First-principles data

At the SevenNet-l3i5 (machine-learned potential) level, ZrTi3Si4 [Pmmm] (-1% uniaxial strain along [100]) shows an E_strained − E_unstrained of 0.134 meV atom⁻¹ and a tension-positive uniaxial stress of -0.283 GPa.
At the DFT-r2SCAN level, Hf5ZrN6 [P2/m] (+2% biaxial strain in the (001) plane) (remark: doubtful) shows an E_strained − E_unstrained of 13.91 meV atom⁻¹.
According to PBE+D3(BJ), WMoS2Se2 [P-6m2] (+2.4% biaxial strain in the (0001) plane) has an E_strained − E_unstrained of 16.41 meV atom⁻¹ and an average of the two in-plane principal stresses (tension taken as positive) of 5.681 GPa.
At the PET-OMat-S (machine-learned potential) level, TaV2W3 [Cmmm] (+0.75% uniaxial strain along [100]) shows an E_strained − E_unstrained of 0.618 meV atom⁻¹ and a tension-positive uniaxial stress of 1.701 GPa.
According to GFN1-xTB (tight binding), In2Ga2As3P [P3m1] (+3% biaxial strain in the (10-10) plane, other dimensions held) has an E_strained − E_unstrained of 18.66 meV atom⁻¹ and an average of the two in-plane principal stresses (tension taken as positive) of 3.774 GPa.
According to DFT-PBEsol, YSc4N5 [C2/m] (+1% biaxial strain in the (001) plane) has an E_strained − E_unstrained of 3.006 meV atom⁻¹ and an average of the two in-plane principal stresses (tension taken as positive) of 4.304 GPa.
At the GFN1-xTB (tight binding) level, Ge5Si3 [R3m] (+1.5% uniaxial strain along [0001]) shows an E_strained − E_unstrained of 1.851 meV atom⁻¹ and a tension-positive uniaxial stress of 1.674 GPa.
At the MACE-MPA-0 (machine-learned potential) level, TiRuO4 [P2_1/c] (+1.12% shear strain between [001] and [010]) shows an E_strained − E_unstrained of 0.391 meV atom⁻¹ and a shearing stress (τ) of 1.127 GPa.
At the PET-OMat-S (machine-learned potential) level, TiNb2N3 [C2/m] (-3.6% biaxial strain in the (001) plane) shows an E_strained − E_unstrained of 30.63 meV atom⁻¹ and an average of the two in-plane principal stresses (tension taken as positive) of -13.17 GPa.
At the CHGNet 0.3.0 (machine-learned potential) level, BaZrNi10 [P6/mmm] (-2% biaxial strain in the (0001) plane) shows an E_strained − E_unstrained of 8.557 meV atom⁻¹ and an average of the two in-plane principal stresses (tension taken as positive) of -5.240 GPa.
At the GFN1-xTB (tight binding) level, WMoS4 [P-6m2] (-1.2% uniaxial strain along [11-20]) shows an E_strained − E_unstrained of 1.353 meV atom⁻¹ and a tension-positive uniaxial stress of -2.107 GPa.
At the DFT-PBEsol level, La4YLuO9 [Cm] (+1% biaxial strain in the (100) plane) shows an E_strained − E_unstrained of 0.888 meV atom⁻¹ and an average of the two in-plane principal stresses (tension taken as positive) of 1.073 GPa.
At the MACE-MPA-0 (machine-learned potential) level, a sheet of SnS2 (+4% uniaxial strain along a shortest lattice vector, other dimensions held) shows an E_strained − E_unstrained of 12.84 meV atom⁻¹ and a uniaxial stress (tension positive) of 2.437 N/m.
According to PBE+D3(BJ), SrH4O3 [Pmc21] (+0.8% biaxial strain in the (100) plane) has an E_strained − E_unstrained of 0.100 meV atom⁻¹ and an average of the two in-plane principal stresses (tension taken as positive) of 0.629 GPa.
At the WC level, wurtzite aluminum nitride [P6_3mc] (+3.38% shear strain between [1-100] and [0001]) shows an E_strained − E_unstrained of 4.169 meV atom⁻¹ and a shearing stress (τ) of 3.753 GPa.
According to MACE-MPA-0 (machine-learned potential), PtNi3Si4 [P2_1] (+3% uniaxial strain along [001]) has an E_strained − E_unstrained of 2.475 meV atom⁻¹ and a tension-positive uniaxial stress of 2.076 GPa.
At the DFT-PBE level, In3Ga3AlSb7 [R3m] (-1% uniaxial strain along [0001]) shows an E_strained − E_unstrained of 0.794 meV atom⁻¹ and a tension-positive uniaxial stress of -0.741 GPa.
According to PET-OMAD-S (machine-learned potential), MgZn3O4 [R3m] (-1% biaxial strain in the (10-10) plane) has an E_strained − E_unstrained of 1.369 meV atom⁻¹ and an average of the two in-plane principal stresses (tension taken as positive) of -1.824 GPa.
According to PET-MAD-S 1.6+D3(BJ) (machine-learned potential), CdHgBr4 [P-4m2] (+2% biaxial strain in the (001) plane) has an E_strained − E_unstrained of 1.744 meV atom⁻¹ and an average of the two in-plane principal stresses (tension taken as positive) of 0.378 GPa.
According to DFT-PBEsol, TiO2 (titanium dioxide) [P3_221] (-2.4% biaxial strain in the (11-20) plane) has an E_strained − E_unstrained of 1.901 meV atom⁻¹ and an average of the two in-plane principal stresses (tension taken as positive) of -0.315 GPa.
At the DFT-PBEsol level, tetragonal barium titanate [P4mm] (-2% biaxial strain in the (001) plane) shows an E_strained − E_unstrained of 9.981 meV atom⁻¹ and an average of the two in-plane principal stresses (tension taken as positive) of -6.161 GPa.
At the DFT-PBEsol level, phenacite-type germanium nitride (+2.25% uniaxial strain along [1-100], other dimensions held) shows an E_strained − E_unstrained of 5.605 meV atom⁻¹ and a tension-positive uniaxial stress of 6.555 GPa.
At the GFN1-xTB (tight binding) level, Si3Sn [P-4m2] (+1.6% biaxial strain in the (001) plane) shows an E_strained − E_unstrained of 3.573 meV atom⁻¹ and an average of the two in-plane principal stresses (tension taken as positive) of 1.475 GPa.
At the DFT (LDA) level, CdSn3S2Se2 [R-3m] (+1% biaxial strain in the (0001) plane) shows an E_strained − E_unstrained of 0.911 meV atom⁻¹ and an average of the two in-plane principal stresses (tension taken as positive) of 0.885 GPa.
According to DFT-PBEsol, an atomically thin sheet of MgAl2H8 (magnesium alanate) (+1% biaxial strain in its plane) has an E_strained − E_unstrained of 0.170 meV atom⁻¹ and an avg. in-plane σ2D (tension > 0) of 0.256 N/m.
According to PET-OMat-S+D3(BJ) (machine-learned potential), VAl3O6 [R3] (-1% biaxial strain in the (0001) plane) has an E_strained − E_unstrained of 2.840 meV atom⁻¹ and an average of the two in-plane principal stresses (tension taken as positive) of -5.119 GPa.
At the MACE-MPA-0 (machine-learned potential) level, an atomically thin sheet of VWSe4 (+2% biaxial strain in its plane) shows an E_strained − E_unstrained of 7.909 meV atom⁻¹ and an avg. in-plane σ2D (tension > 0) of 1.836 N/m.
At the DFT-PBE level, HfO2 [P42/nmc] (+2% uniaxial strain along [001], other dimensions held) shows an E_strained − E_unstrained of 3.021 meV atom⁻¹ and a tension-positive uniaxial stress of 5.011 GPa.
According to MACE-MPA-0 (machine-learned potential), InAl3P2As2 [Pmm2] (+1.6% uniaxial strain along [100]) has an E_strained − E_unstrained of 1.832 meV atom⁻¹ and a tension-positive uniaxial stress of 1.565 GPa.
At the SevenNet-l3i5 (machine-learned potential) level, Nb4InC3 [P6_3/mmc] (+1.6% uniaxial strain along [0001]) shows an E_strained − E_unstrained of 2.984 meV atom⁻¹ and a tension-positive uniaxial stress of 4.375 GPa.
At the SevenNet-0 (machine-learned potential) level, Fe4PtNi5 [P2/m] (-4.5% biaxial strain in the (100) plane) shows an E_strained − E_unstrained of 46.87 meV atom⁻¹ and an average of the two in-plane principal stresses (tension taken as positive) of -14.29 GPa.
At the MACE-MPA-0 (machine-learned potential) level, GeSi6 [R3m] (+2% biaxial strain in the (0001) plane, other dimensions held) shows an E_strained − E_unstrained of 10.34 meV atom⁻¹ and an average of the two in-plane principal stresses (tension taken as positive) of 3.801 GPa.